Simulation summary

Within HSE06, CoNiMn2 (P-6m2) (remark: doubtful: the run may have ended in a false, metastable or unconverged electronic or spin state) is found to have an average DOS within approximately ±0.2 eV of the Fermi level of 0.889 states/eV per atom, a G_Hill of 121.1 GPa, a VRH-averaged elastic modulus E of 318.7 GPa and a C44 of 107.5 GPa.